{"compound": "tetragonal ordered In0.5Al0.5Sb", "space_group": "P-4m2", "system": "temperature: 300", "method": "Boltzmann equation in the hybrid HSE06", "mean lattice thermal conductivity at 300 K by the Boltzmann equation in HSE06 [W/(m K)]": 18.14, "lattice thermal conductivity in its worst direction at 300 K by the Boltzmann equation in HSE06 [W/(m K)]": 15.26, "ratio of the best direction's lattice thermal conductivity to the worst's at 300 K by the Boltzmann equation in HSE06": 1.28, "mean width of the phonons, as a share of their frequency, at 300 K by the Boltzmann equation in HSE06 [%]": 0.49, "share of the lattice thermal conductivity that is tunnelling between modes at 300 K by the Boltzmann equation in HSE06 [%]": 0.15}
{"compound": "triclinic PdTeICl", "space_group": "P-1", "system": "temperature: 300", "method": "Boltzmann equation in the hybrid HSE06+D3", "mean lattice thermal conductivity at 300 K by the Boltzmann equation in HSE06 [W/(m K)]": 2.18, "lattice thermal conductivity in its worst direction at 300 K by the Boltzmann equation in HSE06 [W/(m K)]": 1.14, "ratio of the best direction's lattice thermal conductivity to the worst's at 300 K by the Boltzmann equation in HSE06": 3.25, "mean width of the phonons, as a share of their frequency, at 300 K by the Boltzmann equation in HSE06 [%]": 1.80, "share of the lattice thermal conductivity that is tunnelling between modes at 300 K by the Boltzmann equation in HSE06 [%]": 5.00}
{"compound": "monoclinic PbTi3O7", "space_group": "P21/m", "system": "temperature: 300", "method": "Boltzmann equation in the hybrid HSE06", "mean lattice thermal conductivity at 300 K by the Boltzmann equation in HSE06 [W/(m K)]": 2.60, "lattice thermal conductivity in its worst direction at 300 K by the Boltzmann equation in HSE06 [W/(m K)]": 1.66, "ratio of the best direction's lattice thermal conductivity to the worst's at 300 K by the Boltzmann equation in HSE06": 2.33, "mean width of the phonons, as a share of their frequency, at 300 K by the Boltzmann equation in HSE06 [%]": 4.38, "share of the lattice thermal conductivity that is tunnelling between modes at 300 K by the Boltzmann equation in HSE06 [%]": 31.55}
{"compound": "trigonal CaCdSeS", "space_group": "P3m1", "system": "temperature: 300", "method": "Boltzmann equation in the hybrid HSE06", "mean lattice thermal conductivity at 300 K by the Boltzmann equation in HSE06 [W/(m K)]": 3.48, "lattice thermal conductivity in its worst direction at 300 K by the Boltzmann equation in HSE06 [W/(m K)]": 2.06, "ratio of the best direction's lattice thermal conductivity to the worst's at 300 K by the Boltzmann equation in HSE06": 2.04, "mean width of the phonons, as a share of their frequency, at 300 K by the Boltzmann equation in HSE06 [%]": 3.21, "share of the lattice thermal conductivity that is tunnelling between modes at 300 K by the Boltzmann equation in HSE06 [%]": 2.85}
{"compound": "tetragonal AgCuHgGeTe4", "space_group": "I-4", "system": "temperature: 300", "method": "Boltzmann equation in the hybrid HSE06", "mean lattice thermal conductivity at 300 K by the Boltzmann equation in HSE06 [W/(m K)]": 1.51, "lattice thermal conductivity in its worst direction at 300 K by the Boltzmann equation in HSE06 [W/(m K)]": 1.47, "ratio of the best direction's lattice thermal conductivity to the worst's at 300 K by the Boltzmann equation in HSE06": 1.05, "mean width of the phonons, as a share of their frequency, at 300 K by the Boltzmann equation in HSE06 [%]": 4.20, "share of the lattice thermal conductivity that is tunnelling between modes at 300 K by the Boltzmann equation in HSE06 [%]": 5.00}
{"compound": "cassiterite (SnO2)", "system": "temperature: 300", "method": "Boltzmann equation in the hybrid HSE06", "mean lattice thermal conductivity at 300 K by the Boltzmann equation in HSE06 [W/(m K)]": 46.89, "lattice thermal conductivity in its worst direction at 300 K by the Boltzmann equation in HSE06 [W/(m K)]": 39.73, "ratio of the best direction's lattice thermal conductivity to the worst's at 300 K by the Boltzmann equation in HSE06": 1.54, "mean width of the phonons, as a share of their frequency, at 300 K by the Boltzmann equation in HSE06 [%]": 0.69, "share of the lattice thermal conductivity that is tunnelling between modes at 300 K by the Boltzmann equation in HSE06 [%]": 0.36, "experiment": "thermal conductivity 0.295 W/(cm K) (ceramic, 314.6 K, 98 wt% SnO2, bulk density 6.62 g/cm3)"}
{"compound": "R-Nb2O5", "space_group": "C2/m", "system": "temperature: 300", "method": "Boltzmann equation in the hybrid HSE06", "mean lattice thermal conductivity at 300 K by the Boltzmann equation in HSE06 [W/(m K)]": 10.23, "lattice thermal conductivity in its worst direction at 300 K by the Boltzmann equation in HSE06 [W/(m K)]": 8.05, "ratio of the best direction's lattice thermal conductivity to the worst's at 300 K by the Boltzmann equation in HSE06": 1.49, "mean width of the phonons, as a share of their frequency, at 300 K by the Boltzmann equation in HSE06 [%]": 2.26, "share of the lattice thermal conductivity that is tunnelling between modes at 300 K by the Boltzmann equation in HSE06 [%]": 3.32, "experiment": "Nb2O5 (amorphous): thermal conductivity 1 W/(m K) (film, 298 K, before heating, picosecond thermoreflectance)"}
{"compound": "monoclinic Cu2ZnSiTeS3", "space_group": "Cm", "system": "temperature: 300", "method": "Boltzmann equation in the hybrid HSE06", "mean lattice thermal conductivity at 300 K by the Boltzmann equation in HSE06 [W/(m K)]": 4.69, "lattice thermal conductivity in its worst direction at 300 K by the Boltzmann equation in HSE06 [W/(m K)]": 4.25, "ratio of the best direction's lattice thermal conductivity to the worst's at 300 K by the Boltzmann equation in HSE06": 1.25, "mean width of the phonons, as a share of their frequency, at 300 K by the Boltzmann equation in HSE06 [%]": 3.24, "share of the lattice thermal conductivity that is tunnelling between modes at 300 K by the Boltzmann equation in HSE06 [%]": 2.15}